{"compound": "reaction of adsorbed N,N'-dimethylacetamidinate with adsorbed H₂O to give adsorbed N,N'-dimethylacetamidine and adsorbed OH on Ru(10-15)", "system": "HMe-amd: N,N'-dimethylacetamidine, Me-amd: N,N'-dimethylacetamidinate", "method": "rev-vdW-DF2", "remark": "not checked against measurements", "ΔrE for separately adsorbed species [eV]": -0.43}
{"compound": "dissociation of adsorbed MoO(N(CH₃)₂) into adsorbed MoO and adsorbed N(CH₃)₂ on Mo(110)", "method": "RPBE//rev-vdW-DF2", "remark": "this method puts whole depositions too far uphill", "ΔrE for separately adsorbed species [eV]": 0.44}